{"formula": "CdZnSSe", "sg": "P3m1, no. 156", "case": "biaxially strained by +2% in the (0001) plane", "xc": "PBE", "unit-cell parameter a [Å]": 4.202, "c [Å]": 6.666, "crystallographic density D_x [g/cm^3]": 4.705, "mean nearest-neighbor separation [Å]": 2.458, "min. S–1NN distance [Å]": 2.359, "longest S bond length in the first coordination shell [Å]": 2.572}